Simulation summary

Ta5W4Cu in #123 by PET-OMAD-S (machine-learned potential) -> formation energy 0.0 eV per atom
Nb8Pd in #139, neutral H in an interstitial position, 27-atom cell by HSE06 -> density of states within about 0.4 eV of the Fermi level 0.664 states/eV per atom
In4Al4PNAs6 in #121 by TM (remark: doubtful: it includes the strain energy of another functional's geometry) -> energy of mixing from In2Al2PAs3 and In2Al2NAs3 in the P-4m2 structure -7.162 meV/atom
ScSbSe2Te in P1, Mg substituting for Sb (next to 6 Se), 1 in 6 by r2SCAN+D3(BJ) (remark: doubtful: it includes the strain energy of another functional's geometry) -> substitution energy -2.0 eV
double perovskite MgLa2RhO6, (010)-oriented surface, 11.2 Å film by SOGGA (remark: doubtful: it includes the strain energy of another functional's geometry) -> surface energy 1.4 J/m²
AlGa5Te6 in #8 by r2SCAN+rVV10 -> formation energy -0.4 eV per atom
Ca3Pt8In in #8, Na dopant on a Ca site (next to 4 Ca and 12 Pt), 1 in 9 by r2SCAN -> lattice constant a 9.319 Å, lattice constant b 5.379 Å, lattice constant c 9.333 Å, mean distance from the doped site to its 16 nearest neighbours 3.190 Å, change in volume per atom -0.429 %
Sc3AlN4 in #215 by HSE06 -> shear modulus (Hill average) 56.12 GPa, Young's modulus (Hill average) 151.0 GPa, energy of mixing from AlN and ScN in the F-43m structure 78.60 meV/atom, Poisson's ratio (Hill average) 0.345, longitudinal speed of sound in a polycrystal 8.365 km/s, transverse speed of sound in a polycrystal 4.067 km/s
HgZn3Se2Te2 in P3m1, P substituting for Se (next to 4 Zn), 1 in 8 by PBEsol -> substitution energy 1.1 eV
Y5BSe4 in #87, Sc dopant on an Y site (next to 2 B and 4 Se), 1 in 15 by r2SCAN -> substitution energy 0.6 eV
MnCo3Ga2 in Cmmm, (010) surface, 17.8 Å film by HSE06 -> calculated band gap 0.0 eV
Li2UBr6 in #163, atomically thin sheet, 2 layers by rVV10 (remark: not the ground state) -> mean distance to the nearest neighbour 2.773 Å, height between the outermost atoms 9.481 Å, mean spacing of the layers 6.314 Å
PbCdI4 in #12 by HSE06+D3 -> calculated smallest direct gap 3.338 eV, hole mass (harmonic mean over directions) 0.999 m_e
half-Heusler ZrPdGe in F-43m, Hf substituting for Zr, 1 in 8 by PBEsol -> substitution energy 0.2 eV
VCo2NiSi5 in #156, Ge dopant on a Si site (site 1 of 5), 1 in 20 by PBEsol -> density of states within about 0.4 eV of the Fermi level 0.312 states/eV per atom
Ca2Pt3CuAl4 in #115, neutral Al monovacancy (site 1 of 3), 30-atom cell by HSE12 -> density of states within about 0.4 eV of the Fermi level 0.351 states/eV per atom